Calculated properties

| formula | space group | case | functional | remark | result |
|---|---|---|---|---|---|
| CoPtCu4 | No. 164 | - | PBEsol | - | density of states within about 0.2 eV of the Fermi level 0.586 states/eV per atom; spin polarisation near the Fermi level -43.11 %; shear modulus (Hill average) 78.92 GPa; Young's modulus (Hill average) 208.8 GPa; elastic constant C11 350.3 GPa; elastic constant C12 143.8 GPa |
| Hf4ZnInC2 | No. 187 | Zn_Hf⁰ (site 1 of 2), supercell size: 32 atoms | HSE06 | - | density of states within about 0.4 eV of the Fermi level 0.365 states/eV per atom |
| terbium dodecaboride (TbB12) | No. 225 | - | r2SCAN-L | - | net magnetic moment 0.43 μB per atom |
| CaCrNiAs2 | No. 119 | Mo_Cr, 1/5 substitution | PBEsol | - | substitution energy 0.25 eV |
| RhSn2 | No. 140 | Sc_Rh, 1/8 substitution | AM05 | - | density of states within about 0.4 eV of the Fermi level 0.450 states/eV per atom |
| Au12Cu3Zn | No. 123 | V_Au⁰ (site 4 of 5), supercell size: 32 atoms | r2SCAN | - | density of states within about 0.4 eV of the Fermi level 0.282 states/eV per atom |
| GdRu2B2(010) | No. 70 | d_slab = 4.4 Å | HSE06 | - | calculated band gap 0.00 eV |
| RuCuAl4 | No. 139 | - | OFR2 | - | density of states within about 0.4 eV of the Fermi level 0.467 states/eV per atom |
| Nb12Al13Co | No. 8 | two solute atoms near each other | BEEF-vdW | - | density of states within about 0.4 eV of the Fermi level 0.609 states/eV per atom |
| Sr2AsCl(11-20) | No. 166 | d_slab = 4.5 Å | LDA | - | calculated band gap 1.51 eV |
| PdHg(001) | No. 198 | d_slab = 13.0 Å | r2SCAN | - | surface energy 0.73 J/m² |
| Bi2Se3O10 | No. 15 | - | r2SCAN+D3(BJ)-ATM | - | formation energy -1.04 eV per atom |
| VSnSe4 | No. 10 | - | LDA | - | net magnetic moment 0.13 μB per atom |
| Zr3C | R-3m | (11-20) surface, 9.7 Å film | r2SCAN+D3(BJ)-ATM | - | density of states within about 0.2 eV of the Fermi level 1.091 states/eV per atom |
| FePt5 | No. 189 | - | SevenNet-0 (machine-learned potential) | - | shear modulus (Hill average) 43.24 GPa; Young's modulus (Hill average) 122.6 GPa; elastic constant C11 334.9 GPa; elastic constant C12 241.3 GPa; elastic constant C13 192.4 GPa; elastic constant C33 323.0 GPa |
| Ti2Cu3Al3 | No. 47 | V_Al⁰ (site 2 of 3), relative to the pure elements, supercell of 32 atoms | PBEsol | - | formation energy 2.54 eV |
| magnesium orthosilicate (Mg2SiO4) | No. 70 | (010)-oriented surface, d_slab = 9.3 Å | MACE-MPA-0+D3(BJ) (machine-learned potential) | - | surface energy 1.13 J/m² |
| W2Ru5Co | No. 38 | Ta_W (site 1 of 2), 1/8 substitution | LDA | - | density of states within about 0.4 eV of the Fermi level 0.986 states/eV per atom |
| TaPd6Al | P4/mmm | - | r2SCAN | - | density of states within about 0.4 eV of the Fermi level 0.201 states/eV per atom |
| V3Co | No. 223 | Ru_Co, 1/8 substitution | HSE06 | - | substitution energy -1.19 eV |
| AuCu4In | No. 216 | Pb_In, 1/4 substitution | LDA | doubtful: it includes the strain energy of another functional's geometry | substitution energy 0.84 eV |
| Ag2ZnSiTe4 | No. 82 | Bi_Si, 1/5 substitution | TASK | - | net spin moment of the cell 0.997 μB; largest spin moment on one atom 0.121 μB |
| Ti2AlC MAX phase | P63/mmc | Mo substituting for Ti, 1 in 16 | HSE06 | doubtful: it includes the strain energy of another functional's geometry | substitution energy 0.80 eV |
| HfNbCSn(11-20) | No. 164 | d_slab = 6.5 Å | MACE-MPA-0 (machine-learned potential) | - | surface energy 1.88 J/m² |
| Sc2AsSb | C2/m | - | HSE06 | - | calculated band gap 0.00 eV |
| CoMoP2 | No. 194 | V_Co⁰, relative to the pure elements, supercell of 32 atoms | LDA | doubtful: it includes the strain energy of another functional's geometry | formation energy 1.58 eV |
| In5AlSb6 | P3m1 | neutral Li interstitial, 36-atom cell, from the pure elements | N12 | doubtful: it includes the strain energy of another functional's geometry | formation energy -0.07 eV |
| VW2Si6 | No. 139 | Nb_V, 1/4 substitution | r2SCAN | - | lattice constant a 3.194 Å; lattice constant c 23.48 Å; mean distance from the doped site to its 10 nearest neighbours 2.627 Å; change in volume per atom 1.300 % |
| LiVSi2O6(110) | No. 15 | d_slab = 12.5 Å | r2SCAN | - | net magnetic moment 0.20 μB per atom |
| ZrNbGa(100) | No. 129 | d_slab = 9.6 Å | HSE06 | - | density of states within about 0.2 eV of the Fermi level 0.646 states/eV per atom |
| ScZnIn2(001) | No. 63 | d_slab = 12.4 Å | r2SCAN+rVV10 | - | density of states within about 0.2 eV of the Fermi level 0.681 states/eV per atom |
| phi-AgIn2 | No. 140 | Hf_Ag, 1/8 substitution | r2SCAN | - | density of states within about 0.4 eV of the Fermi level 0.417 states/eV per atom |